Simulation summary

r2SCAN gives F14 Hg3 K6 [P3] an electrons per atom (filled shells, K 3p) of 6.0, a band centre from the valence band top (filled shells, K 3p) of -9.96 eV, an electrons per atom (filled shells, Hg 5d) of 9.7, a band centre from the valence band top (filled shells, Hg 5d) of -4.27 eV, an electrons per atom (filled shells, F 2p) of 5.7 and a band centre from the valence band top (filled shells, F 2p) of -1.69 eV.